We ran HSE06 hybrid DFT on ordered Sn0.5Ge0.5F2 [#4] and found that its calculated band-gap energy is 4.8 eV.